Boltzmann equation in PET-MAD, on a structure that the potential relaxed and DFT didn't run on ordered Sn0.5Ge0.5Te (R3m), temperature: 300 finished: relative coherence contribution to the lattice thermal conductivity at 300 K (BTE, machine-learned potential) = 8.85 %, fractional four-phonon scattering rate Γ_4/Γ_tot of heat-carrying phonons at 300 K from the Boltzmann transport equation (BTE) using an ML interatomic potential = 18.5 %, κ-weighted median phonon MFP (MLIP, BTE, 300 K) = 7.7 nm, lattice thermal conductivity κ_a at 300 K (Boltzmann transport, ML potential) = 1.88 W/m·K, lattice thermal conductivity along the b axis at 300 K from the Boltzmann transport equation with a machine-learning potential = 1.88 W/m·K, c-axis lattice thermal conductivity at 300 K from the Boltzmann transport equation with a machine-learned potential = 1.16 W/m·K
r²SCAN run on Se3S (P3121) finished: computed E_gap = 1.62 eV
r2SCAN with the coupling to phonons run on Nd2GeSe (P4/mmm) finished: electronic specific heat coefficient γ calculated with r2SCAN = 2.21 mJ/(mol K²)
phonons at Γ and the response to a field (r2SCAN+rVV10) run on Y4Rh3PtSbTe3 (R3m), temperature: 600, bands: hse06, carriers: holes, doping: 19 finished: relative permittivity ε_r (static, AMSET input) = 20.3, effective polar optical phonon energy ħω_po = 22 meV